Q: What does mBEEF give for Nb2Co7 (C2/m) (at 15 gigapascals)?
A: The magnetic moment per atom is 0.85 μB/atom.

Q: What does GGA-PBEsol give for Ba2CoB2O6 (R-3m)?
A: The magnetic moment per atom is 0.27 μB/atom.

Q: What does PBEsol+U give for cubic double perovskite Sr2CrNbO6 (ferromagnetic configuration)?
A: The magnetic moment per atom is 0.30 μB/atom.

Q: What does r²SCAN give for Mn4PtPdNi2 (Cmmm) (at 10 gigapascals)?
A: The magnetic moment per atom is 2.03 μB/atom.

Task: estimate the r2SCAN+rVV10 result for Ta5VRhSb (Pmm2).
Answer: magnetic moment per atom 0.19 μB/atom

Task: estimate the LDA result for RuRhCo4 (C2/m).
Answer: magnetic moment per atom 1.23 μB/atom

Task: estimate the r²SCAN result for Rb5RhTeO2 (P4/mmm) (keeping the Rb5RhSeO2 lattice).
Answer: magnetic moment per atom 0.22 μB/atom

Q: What does GGA-PBEsol give for NpSbTe (P4/nmm)?
A: The magnetic moment per atom is 1.24 μB/atom.

Q: What does GGA-PBEsol give for USbBi (P4/nmm) (+3.6% (001) biaxial strain)?
A: The magnetic moment per atom is 0.00 μB/atom.

Task: estimate the HSE result for Cr3Mg4Al4 (Cm) (keeping the Cr3Al4In4 lattice).
Answer: magnetic moment per atom 1.07 μB/atom

Q: What does MS1 give for Cd3MnS3Se (Amm2) (under biaxial strain of +2% in the (001) plane, other dimensions fixed)?
A: The magnetic moment per atom is 0.62 μB/atom.

Task: estimate the r²SCAN result for Ba6Ni5O15 (R32) (+1% (10-10) biaxial strain).
Answer: magnetic moment per atom 0.08 μB/atom

Task: estimate the HSE03 result for Ni4In (Imma).
Answer: magnetic moment per atom 0.54 μB/atom

Task: estimate the rVV10+SOC result for TiV2SnS8 (P2/m).
Answer: magnetic moment per atom 0.15 μB/atom

Q: What does r²SCAN give for VFeCoGa (F-43m) (remark: doubtful)?
A: The magnetic moment per atom is 0.26 μB/atom.

Task: estimate the B3LYP result for Rb2NaFeBr6 (Immm) (120° spin spiral).
Answer: magnetic moment per atom 0.00 μB/atom

Task: estimate the BEEF-vdW result for D019 Mn3Ga (P6_3/mmc) (at 4 gigapascals) (remark: not the ground state).
Answer: magnetic moment per atom 2.20 μB/atom
Experimentally, Mn3Ga (Ni3Sn type (D0_19), P63/mmc) at ambient pressure has a saturation moment per atom of 0.015 μB (0 K, from saturation magnetization).

Task: estimate the MGGAC result for CrCo3Te4 (P-43m).
Answer: magnetic moment per atom 0.88 μB/atom

Q: What does GGA-PBEsol give for CrPd3Rh5 (Imm2)?
A: The magnetic moment per atom is 0.02 μB/atom.

Task: estimate the LDA result for Co3Sn2Sb (P4/mmm).
Answer: magnetic moment per atom 0.24 μB/atom

Task: estimate the PBEsol+SOC result for VCrMnGe (F-43m) (remark: doubtful).
Answer: magnetic moment per atom 0.49 μB/atom

Task: estimate the GGA-PBEsol result for Co2Ni9As (P4/mmm) (under biaxial strain of -2.4% in the (001) plane, other dimensions fixed).
Answer: magnetic moment per atom 0.63 μB/atom

Task: estimate the PBEsol+SOC result for UOS (P4/nmm).
Answer: magnetic moment per atom 0.50 μB/atom

Q: What does optB86b-vdW give for MoFeGa (Imm2) (magnetic ordering: UUD)?
A: The magnetic moment per atom is 0.00 μB/atom.